DFT results

Crystal & Case & Theory & Remark & Result \\
\hline
OH-terminated amorphous HfO2 (6.7 OH nm⁻²) & reaction Hf(NMe2)4 → HfC8H24N4(H)* (in which the surface's O-H bond parts, with what it took from the surface in brackets; Hf(NMe2)4 = tetrakis(dimethylamido)hafnium) at a full inhibitor layer of isopropanol (bound by iPrOH + OH* → C3H7O* + H2O; 5.0 per nm²), in-plane cell area 1.19 nm², pressure of the gas 10 Pa & transition-state theory on r2SCAN+rVV10 & not checked against measurements; a product has no bond to the surface, and might desorb; one patch of a glass that a learned potential made; the product can fall back, so it assumes a further step that takes 1 s; with estimated vibrations & log10 of the net rate per site in s⁻¹, ignoring competing reactions (150 °C) -29.8; log10 of the net rate per site in s⁻¹, ignoring competing reactions (250 °C) -28.1; log10 of the net rate per site in s⁻¹, ignoring competing reactions (350 °C) -26.9 \\
bare W(110) & reaction C3H7O* → C3H7* + O* at a full inhibitor layer of isopropanol (bound by iPrOH → C3H7O* + ½ H2; 4.0 per nm²), 1.48 nm² cell & transition-state theory on rev-vdW-DF2//r2SCAN+rVV10 & r2SCAN+rVV10 missed its lab check on layers' densities and losses; a higher saddle may lie on the way; an unconfirmed saddle; an upper limit; its electronic state is in doubt; the loss may only thin the layer; the product can fall back, so it assumes a further step that takes 1 s; the products may lie far above their lowest places; with estimated vibrations & log10 of the net rate per site in s⁻¹, ignoring competing reactions (150 °C) 5.3; log10 of the net rate per site in s⁻¹, ignoring competing reactions (250 °C) 6.3; log10 of the net rate per site in s⁻¹, ignoring competing reactions (350 °C) 5.4; log10 of the net rate per site in s⁻¹, ignoring competing reactions (450 °C) 4.7 \\